4H-SiC, nickel on the silicon site (NiSi), 4H host, h site of the Si sublattice, -1 charge state, spin-3/2, near-C3v symmetry by DD-PBE0 on HSE06 geometries -> spin population summed over all C atoms 1.15 electrons, spin population summed over all Ni atoms 1.62 electrons, spin population summed over all Si atoms 0.23 electrons